First-principles data

Formula  Space group  Method  Remark  Result
Tl6RuO6  R-3  DFT (r2SCAN)  -  mean spins with what they induce (Ru) 1.98 μB
Au2GeP2  C2/m  DFT (r2SCAN)  metallic, and in good metals electrons carry most of the heat  bulk over shear modulus 4.35; longitudinal sound speed 3.67 km/s; transverse sound speed 1.54 km/s; mean sound speed 1.74 km/s; Debye temperature 193 K; minimum lattice thermal conductivity 0.52 W/(m K)
Fr4NaHg3F12  Im-3m  hybrid DFT (HSE06)  -  calculated gap of one spin 3.99 eV
RhPd2Pt  P63/mmc  DFT (r2SCAN)  -  states at the Fermi level 1.25 per eV per atom
Ta2VRh  Ama2  DFT (r2SCAN)  -  states at the Fermi level 0.46 per eV per atom
TaHS  P-3m1  r²SCAN+rVV10  -  nearest neighbours (H–H) 1.82 Å; nearest neighbours (Ta–H) 1.91 Å; nearest neighbours (Ta–S) 2.46 Å
Na3GaNp3S8  R-3m  DFT (r2SCAN)  -  calculated band gap with spin-orbit coupling 0.00 eV
YRhCu2  I4/mmm  DFT (r2SCAN)  -  permittivity at 633 nm (ε1) 4.8; permittivity at 633 nm (ε2) 27
Sc5Rh4Ga  P4/mmm  DFT (r2SCAN)  -  elastic constant (C11) 215 GPa; elastic constant (C12) 93.7 GPa; elastic constant (C13) 97.7 GPa; elastic constant (C33) 184 GPa; elastic constant (C44) 60.0 GPa; elastic constant (C66) 60.3 GPa
USn2S5  C2/c  r²SCAN+rVV10  -  nearest neighbours (U–S) 2.54 Å; nearest neighbours (Sn–S) 2.65 Å
MgNb2Pd9  P4/mmm  DFT (r2SCAN)  -  electrons per atom (filled shells, Nb 4d) 4.0; band centre from the Fermi level (filled shells, Nb 4d) -3.72 eV; electrons per atom (filled shells, Pd 4d) 9.3; band centre from the Fermi level (filled shells, Pd 4d) -3.69 eV
ZnGa3As4  I-42m  DFT (r2SCAN)  -  nearest neighbours (Zn–As) 2.44 Å; nearest neighbours (Ga–As) 2.45 Å